DFT results

| compound | symmetry | case | functional | remark | result |
|---|---|---|---|---|---|
| CoGeHf(001) surface | Pnma | 14.2 Å slab | HISS | - | density of states within about 0.2 eV of the Fermi energy 0.425 states/eV per atom |
| TaVFe4 | F-43m | Mn substituting for Fe, 1 in 16 | DFT-PBEsol | doubtful | ΔE_sub 0.0 eV |